CoPt3Ge2Si2 (Pm) by PET-OMat-S (machine-learned potential) => softest optical mode frequency at q = 0 (negative if unstable) 61.72 cm⁻¹
AlGa (P4/mmm), at 8 GPa by r2SCAN => softest optical mode frequency at q = 0 (negative if unstable) 160.4 cm⁻¹